Calculated properties

orthorhombic TiAsTe (Immm, No. 71) / r²SCAN / lowest principal value of ρe-ph at 300 K from the r2SCAN functional: 33.36 μΩ cm